{"compound": "CoSn", "space_group": "P6/mmm", "experiment": "formation enthalpy -7 kcal/mol (298 K)", "method": "r²SCAN", "energy of formation [eV/atom]": 0.05}
{"compound": "Ti5Ge2", "space_group": "#11", "system": "no spin", "method": "r²SCAN+rVV10", "energy of formation [eV/atom]": -0.56}
{"compound": "InZnTe", "space_group": "#115", "method": "r²SCAN+rVV10", "energy of formation [eV/atom]": -0.25}
{"compound": "GaCoCr", "space_group": "#164", "method": "r²SCAN", "energy of formation [eV/atom]": -0.14}